Computed values

Task: estimate the r2SCAN+rVV10 result for a gain peak (mostly the umbrella of CH3 bonded to C; the higher in wavenumber of 2 such) in the infrared difference spectrum (after less before, reacting groups only, field normal to the surface, 20 cm-1 line width) of the step O-HfCl3* + tBuOH → O-HfCl2(OtBu)* + HCl (earlier: HfCl4 binds at O-H and loses Cl as HCl) on hydroxylated (101) face of α-cristobalite SiO<sub>2</sub> with 4.9 OH nm⁻² present as single silanols (1.6 nm² cell) (remark: not checked against measurements; the product may have lower forms).
Answer: gain in integrated IR intensity per cell, taken as that of one line of matching height 3.8 km/mol

Task: estimate the r2SCAN result for Si at the Ga site near the Si<sub>3</sub>N<sub>4</sub>-on-Al<sub>0.25</sub>Ga<sub>0.75</sub>N polar-face interfaces (1.5 Å into the Al0.25Ga0.75N from interface 2, the N face, (000-1), of Al0.25Ga0.75N against Si3N4, at a site bonded to 4 N) (remark: one site in one model; shallow levels aren't counted).
Answer: q (E<sub>VBM</sub> ≤ E<sub>F</sub> ≤ E<sub>CBM</sub>, Al<sub>0.25</sub>Ga<sub>0.75</sub>N) 1 e

Task: estimate the DD-r2SCAN result for the F interstitial adjacent to Ga-site Zn in GaN (gallium mononitride) (in its lowest form at each charge) (remark: not checked against measurements).
Answer: relaxation volume in charge state 0 11.4 Å3, slope of the defect formation energy versus biaxial strain in the (001) plane (tensile positive) for charge state 0 -269 meV/%, strain derivative of the defect formation energy for uniaxial stress along [100] (tensile strain positive), charge state 0, minimum over defect orientations -139 meV/% and maximum ∂E<sub>form</sub>/∂ε over orientations, uniaxial tension along [100] with lateral relaxation, charge state 0 -36 meV/%

Q: What does optB88-vdW//rev-vdW-DF2 give for the bond scission of adsorbed CH<sub>2</sub>CC(O)O that gives CHCC(O)O* and H* on iridium (100) (remark: the same calculation in rev-vdW-DF2 missed its lab check)?
A: The reaction barrier measured from the adsorbed reactant is 0.55 eV.

Task: estimate the harmonic transition-state theory on rev-vdW-DF2 result for the reaction CH2CHCCH* → CHCHCCH* + H* on Al-terminated NiAl(100) (remark: this method missed its lab check on barriers).
Answer: log10 of the forward rate constant in s⁻¹ at 200 °C 2.6, log10 of the forward rate constant in s⁻¹ at 300 °C 4.5, log10 of the forward rate constant in s⁻¹ at 400 °C 5.9, log10 of the reverse reaction rate per site in s⁻¹ at unit coverages and 300 °C 3.6 and log10 of the fraction of gas-phase collisions with the surface that lead to reaction at 300 °C 0.0

Task: estimate the HSE06-D3(BJ)//r2SCAN+rVV10 result for the reaction Hf(OCH3)3* + F* → Hf vacancy + HfF(OCH3)3(g) at a top Hf atom (originally bonded to 6 F; already out on the surface, 6.3 Å from its lattice site) on surface-fluorinated monoclinic HfO<sub>2</sub>(-111) (F coverage: 18.3 atoms/nm²) (in a rebuilt form of the surface, 1.31 nm² cell) (remark: not checked against measurements; includes a rearrangement of the surface; the surface has many rebuilt forms, and lower ones may exist; the surface is metastable, as it has a lower form).
Answer: energy change on desorption of the etch product 3.27 eV

Q: What does PBEsol give for the band of the Si-O stretch of O bonded to Ga and Si (mixed with the Ga-O stretch of O bonded to Ga and Si; one mode per cell) at the reacting site after the step O-H* + SiMe3(NMe2) → O-SiMe3* + HNMe2 on amorphous InGaZnO4 with 6.9 OH per nm² (1.2 nm² cell) (remark: one small patch, and a learned potential made the glass; the product may have lower forms)?
A: The average length of the stretching bonds is 1.646 Å.

Q: What does PBEsol give for sphalerite-structure GaN:(Be,Hf) with 4.17 at.% Be and 4.17 at.% Hf relative to all cations (stress-free, one quasi-random Ga44Be2Hf2N48 cell) (remark: not checked against measurements)?
A: The cell parameter a is 4.497 Å.

Q: What does PBEsol on HSE06 geometries give for Sn-site Zn adjacent to O-site N in rutile tin(IV) oxide (space group P4<sub>2</sub>/mnm) (charge +2, spin 1/2, about C1 symmetry, nucleus: Zn with 3 O at 1.86 to 1.91 Å and 1 N at 2.17 Å, part of the defect, 2.17 Å from the atom with the most spin)?
A: The zinc-67 nuclear quadrupole coupling constant (NQCC) is 38.0 MHz and the Voronoi spin population of the atom is 0.041 electrons.

Q: What does optB86b-vdW on r2SCAN geometries give for Bi diffusion by exchange with a vacancy in NbN (niobium(III) nitride) (space group P-6m2) (on Nb's site, paired with a vacancy of Nb, rich limits set by the pure elements or spontaneous vacancies, ignoring other compounds) (remark: the same calculation in r2SCAN missed its lab check; diffusion in real samples may be far faster)?
A: The E<sub>a</sub> for diffusion, equilibrium c<sub>v</sub>, Nb-rich is 6.21 eV and the E<sub>a</sub> for diffusion, equilibrium c<sub>v</sub>, N-rich is 3.54 eV.

Q: What does HSE06 ΔSCF give for a Si atom (bonded to 1 F at 1.60 Å and 3 Si at 2.34 to 2.36 Å; bonded to the added F; 0.8 Å into the Si from the interface) at a Si dangling bond (backed by three Si, a centre of the Pb family) with added F (charge 0; 0.1 Å into the Si from the interface) in a stack of SiO2 on Si(110) (remark: atoms' shifts narrowly missed their lab check; one small model of the interface; the frozen core made Si's shifts 12% too large in test molecules)?
A: The E<sub>B</sub>(Si 2p, with defect) − E<sub>B</sub>(Si 2p, same atom without defect) is 1.04 eV.

Task: estimate the HSE06-D3(BJ)//r2SCAN+rVV10 result for the reaction Hf(NMe2)2* + 2 F* → Hf vacancy + HfF2(NMe2)2(g) at a top Hf atom (originally bonded to 6 F) on HfF<sub>4</sub>(-111) (1.78 nm² cell) (remark: not checked against measurements; a state may be metastable).
Answer: energy change on desorption of the etch product 3.40 eV

Q: What does HSE06 on r2SCAN geometries give for a Zn atom (neighbours O at 1.93, 1.93 and 2.08 Å; nearest metal Ga at 2.81 Å; 2.14 Å from the defect) at an O vacancy with one H 2.0 Å away (charge 0; as H on metal; the missing O was bonded to 2 Ga and 1 Zn; the metals nearest to the vacant site are Ga at 1.6 Å, Zn at 2.1 Å, Ga at 2.3 Å, Ga at 3.1 Å and Zn at 3.1 Å) in amorphous multicomponent oxide with In, Ga and Zn cations in a mole ratio of 1:2:1 (remark: not checked against measurements; a learned potential made the glass; the isotropic part lacks core polarization; this form is never the stable one in HSE06)?
A: The isotropic part of the ⁶⁷Zn hyperfine interaction is 226 MHz, the principal ⁶⁷Zn hyperfine coupling constant of smallest magnitude is 214 MHz, the ⁶⁷Zn hyperfine tensor eigenvalue of second-largest magnitude is 217 MHz and the largest-magnitude principal component of the zinc-67 hyperfine interaction is 245 MHz.

Task: estimate the RPBE//rev-vdW-DF2 result for Al(C<sub>2</sub>H<sub>5</sub>)<sub>3</sub> on CH<sub>3</sub>-covered, Al-terminated Al<sub>3</sub>Ti(110) (CH<sub>3</sub> coverage 7.1 nm⁻²) (1.4 nm² cell) (remark: the same calculation in rev-vdW-DF2 missed its lab check on clean surfaces; it may split as it lands; the layer has a lower arrangement that the search missed; the search may have missed a lower arrangement of the layer; the layer is metastable).
Answer: energy of adsorption (negative = exothermic) 0.33 eV

Task: estimate the r2SCAN+rVV10 result for the etch step (*Ge)2GeF2 + HCl(g) → (*Ge)GeClF2 + *GeH (HCl breaking the Ge-Ge back bond; once the site has reacted with 1 HF) on Ge(111), with one H on each top Ge atom (1.25 nm² cell) (remark: its k-points omit Γ, so the gap may be too wide).
Answer: highest occupied level of the slab relative to the vacuum level before reaction -5.20 eV and position of the slab's lowest empty level prior to reaction, with the vacuum level set to zero -3.65 eV

Q: What does transition-state theory on RPBE with PBEsol's prefactor give for a single Co adatom on the Ta(110) surface whose outermost layer is one-quarter Mn (remark: not checked against measurements; a lower route may have been missed; a lower site may have been missed; the adatom is partly embedded, or the surface buckles under it; functionals disagree on its spin; the clean slab's structure differs between functionals; the added element's arrangement is assumed)?
A: The site-to-site jump frequency per path along the easiest direction at 25 °C is 2.4 s⁻¹, the site-to-site jump frequency per path along the easiest direction at 100 °C is 720 s⁻¹, the site-to-site jump frequency per path along the easiest direction at 250 °C is 490000 s⁻¹ and the site-to-site jump frequency per path along the easiest direction at 400 °C is 1.8e+07 s⁻¹.

Task: estimate the r2SCAN result for an O atom (bonded to 1 Ga and 2 Zn; to 1 Ga and 3 Zn without the defect; 2.81 Å from the defect) at an O vacancy holding one H (charge -1; as H on metal; the missing O was bonded to 1 Ga and 3 Zn; nearest metals Zn at 1.7 Å, Ga at 1.8 Å, Zn at 2.1 Å, Zn at 2.1 Å and Ga at 3.4 Å) in amorphous multicomponent oxide with In, Ga and Zn cations in a mole ratio of 1:3:6 (remark: such values missed their lab check; a learned potential made the glass; it may ionize in a larger cell; metals trap two of the electrons, and in HSE06 such forms are almost never as stable as charge +1).
Answer: electric quadrupole coupling constant C_Q of the O-17 nucleus 4.21 MHz and electric field gradient asymmetry parameter 0.32

Q: What does LAK on r2SCAN geometries give for an H atom (neighbours Ga at 1.56 Å (which has 3 O); nearest O at 2.51 and 2.71 Å) at an O vacancy holding one H (charge 0; as H on metal; the missing O was bonded to 3 Ga; nearest metals Ga at 1.7 Å, Ga at 2.5 Å, Ga at 2.7 Å, Ga at 3.2 Å and Ga at 3.7 Å) in amorphous Ga<sub>2</sub>O<sub>3</sub> (a-Ga<sub>2</sub>O<sub>3</sub>) (remark: not checked against measurements; a learned potential made the glass; this form is never the stable one in HSE06)?
A: The one-third of the trace of the ¹H hyperfine tensor is 23.5 MHz, the smallest-magnitude principal value of the ¹H hyperfine tensor is 21.1 MHz, the middle eigenvalue of the ¹H hyperfine matrix (ordered by magnitude) is 21.5 MHz and the largest-magnitude principal value of the ¹H hyperfine tensor is 27.9 MHz.

Q: What does r2SCAN+rVV10 give for Al-V co-doped m-ZrO<sub>2</sub> (P21/c), 3.12 cat% Al and 3.12 cat% V (stress-free, one quasi-random Zr30AlVO64 cell)?
A: The average QTAIM atomic charge of Al is 2.60 e, the average QTAIM atomic charge of Zr is 2.68 e, the average QTAIM atomic charge of V is 2.36 e and the average QTAIM atomic charge of O is -1.33 e.

Task: estimate the TASK on r2SCAN geometries result for S_N-doped cubic BN (F-43m) at 6.25% N-site occupancy (5.3×10^21 cm^-3) (periodic array of neutral dopants, at the undoped r2SCAN lattice, no spin-orbit coupling) (remark: not checked against measurements).
Answer: rms electron–defect scattering matrix element of the dopant multiplied by supercell volume Ω, for q = 1.74 Å⁻¹ at 0.00 eV from the conduction band edge 13 eV Å³

Task: estimate the HSE06 on r2SCAN+rVV10 geometries result for wurtzite AlN with 4.17% In and 4.17% Y on the cation sublattice (stress-free, one quasi-random Al44In2Y2N48 cell, uniform polarization reversal through the layered hexagonal structure).
Answer: calculated bandgap energy (at the transition state) 3.99 eV

Q: What does r2SCAN with semicore states give for an O atom (bonded to 1 In and 2 Ga at 1.84 to 2.23 Å) in amorphous multicomponent oxide with In, Ga and Zn cations in a mole ratio of 1:4:1 (defect-free, quenched sample 4) (remark: such values missed their lab check; a learned potential made the glass)?
A: The electric quadrupole coupling constant C_Q of the O-17 nucleus is 5.13 MHz.

Q: What does PBEsol give for tetragonal HfO<sub>2</sub> (P42/nmc) with anion-sublattice substitution of 3.12% N and 3.12% H (stress-free, Hf32O60N2H2 cell) (remark: the same calculation in r2SCAN+rVV10 missed its lab check)?
A: The energy relative to the polar orthorhombic Pca2_1 phase is 67.1 meV per formula unit.

Task: estimate the r2SCAN result for La-site Si adjacent to O-site N in hexagonal lanthanum(III) oxide (charge -2, at a 6-fold site of O, C1 but nearly Cs symmetry, local vibrational mode: the 3rd highest of 3, mainly a stretch of O-Si) (remark: its lab check passed, but had no case like this).
Answer: ²⁸Si→³⁰Si isotope shift of the harmonic frequency for the defect's Si atom -6.1 1/cm and harmonic isotopic shift on replacing ¹⁶O with ¹⁸O at a site 1.76 Å from the defect's Si -15.4 1/cm